DFT results

Task: estimate the r²SCAN+rVV10 result for LiGaH4 (I41/a).
Answer: absolute Raman efficiency of the dominant line in the 1500–3000 cm⁻¹ window 1853.8 10⁻⁹ per cm and steradian

Task: estimate the r²SCAN+rVV10 result for tetragonal potassium borohydride.
Answer: absolute Raman efficiency of the dominant line in the 1500–3000 cm⁻¹ window 222.8 10⁻⁹ per cm and steradian